Fe₃H₄O₂F₈ in C2/m, neutral oxygen vacancy, 34-atom supercell, referenced to the pure elements | DFT-LDA (remark: not the ground state; doubtful: it includes the strain energy of another functional's geometry) | formation energy 4.42 eV
ZnPtSrBa in R3m, (11-20)-oriented surface, 8.9 Å slab | HSE | density of states within about 0.2 eV of the Fermi level 0.401 states/eV per atom
CoBaTe₂O₈ in C2/m, (100)-oriented surface, 4.2 Å slab | r²SCAN (remark: doubtful) | computed band gap 0.26 eV
Ga₂Pt₂Ca in P4/nmm, (100)-oriented surface, 8.2 Å slab | GGA-PBEsol | density of states within about 0.2 eV of the Fermi level 0.458 states/eV per atom
antiperovskite Sc3InN in Pm-3m, Pd substituting for In, 14.3% Pd | HSE | density of states within about 0.4 eV of the Fermi level 0.319 states/eV per atom
NiRe2O8 in P-3m1 | rMS-RPBEl | largest spin moment on one atom 1.677 μB
Au₄YLa in P4/mmm, (101)-oriented surface, 10.4 Å slab | HSE | work function 4.27 eV
ZnSiO₃ in R3m, (11-20)-oriented surface, 11.0 Å slab | PBEsol+D3(BJ) (remark: doubtful: it includes the strain energy of another functional's geometry) | surface energy 0.63 J/m2